compound, case, theory, remark, result
vacuum-separated ZrO2 (-111) slab containing 6 cation layers and constructed from the monoclinic structure (space group P21/c), uncovered surfaces, r2SCAN+rVV10, not checked against measurements, mean QTAIM charge of the cations in cation plane 1 from the surface (top and bottom averaged) 2.64 e; mean QTAIM charge of the cations in cation plane 2 from the surface (top and bottom averaged) 2.68 e; mean QTAIM charge of the cations in cation plane 3 from the surface (top and bottom averaged) 2.68 e
unsupported (011) nanosheet comprising 12 cationic layers of orthorhombic Pca21-HfO2, "uncapped clean surfaces, c-axis polar", r2SCAN+rVV10, not checked against measurements; it may have no barrier to the lower form; only metastable, average Bader charge per cation in cation layer 1 from the P+ surface 2.57 e; average Bader charge per cation in cation layer 2 from the P+ surface 2.63 e; average Bader charge per cation in cation layer 3 from the P+ surface 2.63 e; average Bader charge per cation in cation layer 4 from the P+ surface 2.67 e; average Bader charge per cation in cation layer 5 from the P+ surface 2.65 e; average Bader charge per cation in cation layer 6 from the P+ surface 2.66 e
unsupported (111) nanosheet comprising 2 cationic layers of orthorhombic Pca21-Hf0.5Zr0.5O2, "c as the polar axis, Hf and Zr alternating plane by plane, 4 O removed from each face of the 45 Å² slab cell with 2 F added for each one", r2SCAN+rVV10, not checked against measurements; it may have no barrier to the lower form; only metastable, average Bader charge per cation in cation layer 1 from the P+ surface 2.73 e; average Bader charge per cation in cation layer 2 from the P+ surface 2.75 e